DFT results

DFT-HSE06 gives the Si_In defect in ordered PdIn0.5Ga0.5 (P4/mmm, no. 123) (1 in 8) an electronic density of states near the Fermi level (within about 0.4 eV) of 0.270 states/eV per atom.
DFT-PBEsol predicts that TiAl3 (I4/mmm, no. 139) has an electronic density of states near the Fermi level (within about 0.4 eV) of 0.384 states/eV per atom.
DFT-PBEsol predicts that Mg15Si (P-6m2, no. 187) has an electronic density of states near the Fermi level (within about 0.4 eV) of 0.404 states/eV per atom.
DFT-r2SCAN gives Ag substituting for Mg in Sr2MgZn (Fm-3m) (1 in 8) an electronic density of states near the Fermi level (within about 0.4 eV) of 0.770 states/eV per atom.
r2SCAN+rVV10 gives the neutral V_Fe defect (site 2 of 4) in rhombohedral Y2Fe17N3 (44-atom cell) an electronic density of states near the Fermi level (within about 0.4 eV) of 0.514 states/eV per atom, a near-E_F spin polarization of -25.77 %, a net spin magnetization integrated over the cell of 86 Bohr magnetons and a largest local spin magnetic moment μ_spin of 3.002 Bohr magnetons.
DFT-HSE06 gives a neutral La vacancy in La3Y2Sn3 (P63/mcm) (32-atom cell) an electronic density of states near the Fermi level (within about 0.4 eV) of 0.684 states/eV per atom.
DFT-r2SCAN predicts that the Sc_Ca defect in BaCaLa2Rh (P2/m, no. 10) (1 in 6) has an electronic density of states near the Fermi level (within about 0.4 eV) of 1.000 states/eV per atom.
DFT-r2SCAN predicts that the Cd_Sb defect in Sc4BiSb2 (I-42d, no. 122) (1 in 8) has an electronic density of states near the Fermi level (within about 0.4 eV) of 0.935 states/eV per atom.